BC₅Na (Pm) by r²SCAN → shear modulus 81 GPa, elastic modulus 199 GPa
AlC₂SiTi₃V (P3m1) by r²SCAN → shear modulus 130 GPa, elastic modulus 312 GPa
Li2RaEuH6 (P4/mmm) by r²SCAN → shear modulus 42.1 GPa, elastic modulus 94 GPa
CaO₆Pb₂Te (P2₁/c) by r²SCAN → shear modulus 40 GPa, elastic modulus 105 GPa
HoAu (Pm-3m) by PBE → shear modulus 33.8 GPa, elastic modulus 90 GPa
cerium disilicide (I4₁/amd) by PBE → shear modulus 46 GPa, elastic modulus 119 GPa
B₄NScY₂ (R3̄m) by r²SCAN → shear modulus 159 GPa, elastic modulus 366 GPa
GdPt2Sn (P63/mmc) by r2SCAN+rVV10 → shear modulus 54 GPa, elastic modulus 144 GPa
B₆Fe₄O₁₃ (I4̄2m) by r2SCAN+U → shear modulus 76.2 GPa, elastic modulus 202 GPa
sodium hexafluorotantalate (R3̄) by r²SCAN → shear modulus 7.3 GPa, elastic modulus 13 GPa
PdZn intermetallic (P2₁3) by PBE → shear modulus 20 GPa, elastic modulus 58 GPa
KGdBe₂Ge₂ (potassium gadolinium beryllium germanide) (P3̄m1) by r²SCAN → shear modulus 39.4 GPa, elastic modulus 94 GPa
SrAs2O6 (P63/mcm) by r²SCAN → shear modulus 63 GPa, elastic modulus 161 GPa
MgPt₃ intermetallic (Pm3̄m) by r²SCAN → shear modulus 85 GPa, elastic modulus 224 GPa
Pd₆Ga₂Si (palladium gallium silicide) (P6̄2m) by PBE → shear modulus 34.9 GPa, elastic modulus 97 GPa
Ti4CdZn (P4/mmm), no spin by r²SCAN → shear modulus 46 GPa, elastic modulus 119 GPa
GdPt₅ intermetallic (P6/mmm) by PBE → shear modulus 74 GPa, elastic modulus 197 GPa
KZnAs (potassium zinc arsenide) (P6̄m2) by r²SCAN → shear modulus 25 GPa, elastic modulus 61 GPa
KYBe4N4 (I4/mcm) by r2SCAN+rVV10 → shear modulus 59 GPa, elastic modulus 148 GPa
Gd₂Tl intermetallic (P6₃/mmc) by r²SCAN → shear modulus 27 GPa, elastic modulus 68 GPa
zinc fluorozirconate (R3̄) by r²SCAN → shear modulus 22 GPa, elastic modulus 43 GPa
HfFe4P12 (Im-3) by r²SCAN → shear modulus 134 GPa, elastic modulus 319 GPa
RbTlO₂ (rubidium thallium oxide) (R3̄m) by PBE → shear modulus 22 GPa, elastic modulus 60 GPa
As₂NaRh₄Sb (P4/mmm) by r²SCAN → shear modulus 54 GPa, elastic modulus 140 GPa